First-principles data

Compound  Space group  System  measured  Functional  Remark  E_surf [J m-2]
TaGeSi  P3₂12, No. 153  (0001) slab, 13.3 Å thick  -  PET-OMat-S (machine-learned potential)  -  1.67
tetragonal LiInO₂  -  (001) slab, 7.0 Å thick  -  GGA-PBE  doubtful: it includes the strain energy of another functional's geometry  0.73
Cd5S4Se  R3m  (11-20) surface, 8.3 Å film  -  PET-OMat-S (machine-learned potential)  -  0.32
ScAlN₂  P3m1, No. 156  (112̄0) slab, 8.3 Å thick  -  GGA-PBE  doubtful: it includes the strain energy of another functional's geometry  1.52
BiCuSeO  P4/nmm, No. 129  (100) slab, 7.8 Å thick  -  r²SCAN  -  0.48
NaCl-type LiH  -  (001) slab, 10.1 Å thick  -  RPBE  -  0.23
hcp Re  P63/mmc  (11-20) surface, 8.3 Å film  -  GGA-PBE  -  3.08
WMoB4  R3m  (11-20) surface, 7.5 Å film  -  GGA-PBE  doubtful: it includes the strain energy of another functional's geometry  3.07
fcc Ti  -  (110) slab, 10.0 Å thick  Ti (phase not stated): mean surface energy = 1.69 J/m² (at melting point)  GGA-PBEsol  -  2.07
TiVO₄  I4̄m2, No. 119  (100) slab, 5.6 Å thick  -  GGA-PBEsol  -  0.66
rock-salt RbBr  Fm3̄m, No. 225  (001) slab, 10.2 Å thick  -  SCAN  doubtful: it includes the strain energy of another functional's geometry  0.12
SnSeS  Imma, No. 74  (110) slab, 13.3 Å thick  -  revPBE+D3(BJ)  doubtful: it includes the strain energy of another functional's geometry  0.61
CdI2-type PdTe₂  -  (101̄0) slab, 14.1 Å thick  -  GGA-PBE  -  0.38
WMo2  I4/mmm  (001) surface, 14.1 Å film  -  EAM (force field)  -  2.36
alpha-WP₂  -  (110) slab, 5.8 Å thick  -  GGA-PBEsol  -  1.60
Si₂CGe  P4̄m2, No. 115  (100) slab, 8.7 Å thick  -  PET-MAD-S 1.6 (machine-learned potential)  -  1.11
corundum-type Ti₂O₃  -  (0001) slab, 9.3 Å thick  -  CHGNet 0.3.0 (machine-learned potential)  -  0.75
CaWO₄  I4₁/a, No. 88  (001) slab, 8.6 Å thick  -  PET-OMat-S (machine-learned potential)  -  0.41
CdZn₄Se₅  I4̄m2, No. 119  (100) slab, 8.0 Å thick  -  PBEsol+D3(BJ)  doubtful: it includes the strain energy of another functional's geometry  0.65
C2Si  P3m1  (11-20) surface, 8.8 Å film  -  PET-MAD-S 1.6 (machine-learned potential)  -  2.27
RbLiF2  C2/c  (001) surface, 11.6 Å film  -  GGA-PBEsol  -  0.40
Sb₄Se₃Te₃  C2/m, No. 12  (010) slab, 8.3 Å thick  -  LDA  doubtful: it includes the strain energy of another functional's geometry  0.59
BeZn₃S₃Se  R3m, No. 160  (112̄0) slab, 7.5 Å thick  -  LDA  doubtful: it includes the strain energy of another functional's geometry  0.63
TaW  Pm3̄m, No. 221  (110) slab, 11.5 Å thick  -  GGA-PBE  -  2.84
Heusler LuCu₂In  -  (110) slab, 4.6 Å thick  -  PET-MAD-S 1.6 (machine-learned potential)  -  1.39
MnFeCo₂  Immm, No. 71  (010) slab, 8.1 Å thick  -  GGA-PBE  -  2.15
Pt₃Ge  C2/m, No. 12  (010) slab, 11.7 Å thick  -  GGA-PBEsol  -  2.05
Ta5VC6  C2/m  (100) surface, 19.8 Å film  -  LDA  -  1.72
Na₆ZnSn₂  C2/m, No. 12  (010) slab, 10.9 Å thick  -  LDA  doubtful: it includes the strain energy of another functional's geometry  0.43
In₆P₃SbAs₂  P31m, No. 157  (101̄0) slab, 12.8 Å thick  -  PBE+D3(BJ)  doubtful: it includes the strain energy of another functional's geometry  0.66
CoCuAl  I4mm  (100) surface, 7.2 Å film  -  MACE-MPA-0 (machine-learned potential)  -  1.95
AgAl  R3̄m, No. 166  (112̄0) slab, 7.4 Å thick  -  r²SCAN+SOC  doubtful: it includes the strain energy of another functional's geometry  0.91